MgTe (P3m1) was studied in r2SCAN, where its calculated band gap equals 3.1 eV. In the lab, MgTe (phase not stated) shows a band gap of 3.49 eV. Within HISS, NiCo5 (P2/m) (remark: doubtful: the cell isn't fully relaxed) is found to have a calculated band gap of 0.0 eV. C15 RbBi2 was studied in r2SCAN (remark: doubtful), where its electronic density of states near the Fermi level (within about 0.2 eV) equals 0.673 states/eV per atom. Within PET-MAD-S 1.6 (machine-learned potential), SrAgSi3 (I4mm) ((110) in-plane biaxial strain of -1.2%) is found to have an elastic strain energy of 1.818 meV atom⁻¹ and a half-trace of the in-plane stress tensor (compression negative) of -1.224 GPa. In6N5P (P31m) was studied in r2SCAN, where its atomic volume equals 17 Å^3/atom. Within r2SCAN, GaAl2N3 (C222) is found to have a bulk modulus B0 of 206 GPa. Within HSE06+D3, HfZr2Se6 (P-31m) is found to have a calculated band gap of 1.0 eV. Cs3CuF6 (P-1) was studied in PBEsol, where its calculated band gap equals 1.0 eV. RuB (P63/mmc) was studied in r2SCAN, where its E_f equals -0.3 eV/atom. Within r2SCAN, Ba2CN2Br2 (C2/m) is found to have a length of lattice vector a of 10.37 angstrom, a b-axis length of 4.682 angstrom, a c-axis length of 7.784 angstrom, a ρ of 4.195 g/cm³, a mean nearest-neighbor separation of 2.265 angstrom and an angle between the a and c axes of the conventional cell of 96.33 degrees. γ-TiCu (P4/nmm) (+3% biaxial (110) strain at constant perpendicular cell length) was studied in LDA, where its electronic density of states near the Fermi level (within about 0.2 eV) equals 0.656 states/eV per atom and its average Fermi velocity equals 3.679 10⁵ m/s. Within r2SCAN+rVV10, SbBiTeSe2 (Cm) is found to have a calculated band gap of 0.7 eV. In experiments on SbBiTeSe2 (phase not stated), the band gap is 0.3 eV (single crystal, approximate, bulk gap of topological insulator). ScHfTi2C4 (P2/m) was studied in LDA, where its electronic density of states near the Fermi level (within about 0.2 eV) equals 0.286 states/eV per atom. Sc3Ni2Zn (P4/mmm) was studied in rMS-RPBEl, where its atomic volume equals 17 Å^3/atom. Within PBEsol, K2CdZrO4 (I-4) (lattice fixed to that of K2CdTiO4) (remark: without LO-TO splitting) is found to have a highest optical phonon frequency at Γ of 727 cm-1. HfNbZnC (P-3m1) was studied in optB88-vdW, where its atomic volume equals 16 Å^3/atom.